Simulation summary

crystal, space group, method, remark, formation energy [eV per atom]
Sn₂Pt₂Y, I4/mmm, PET-OMat-S (machine-learned potential), -, -0.63
In2WO6, C2/m, r2SCAN meta-GGA, doubtful: it includes the strain energy of another functional's geometry, -1.96
PdTeI₂, P2₁/m, rev-vdW-DF2, -, -0.47
AlRuLa, C2/m, GGA-PBEsol, -, -0.41
C₁₃H₁₇Cl₂N₅O₂Pt, P1̄, BEEF-vdW, doubtful: it includes the strain energy of another functional's geometry, -0.19
Co₆W, I4/mmm, GGA-PBEsol, -, 0.08
ordered In₀.₅Ga₀.₅P₀.₂₅As₀.₇₅, F4̄3m, PET-MAD-S 1.6 (machine-learned potential), -, -0.38
ordered PbAs₀.₅P₀.₅, Amm2, GGA-PBEsol, -, 0.13
Nb₂La₂CaO₉, I4/mmm, LAK, doubtful: it includes the strain energy of another functional's geometry, -3.42
IrTa, Pm3̄m, DFT-LDA, -, -0.24
CuCoTi₂, I4/mmm, PET-OMat-S (machine-learned potential), -, -0.11
SnCd₂PbTe₄, Pmmm, SevenNet-l3i5 (machine-learned potential), -, -0.31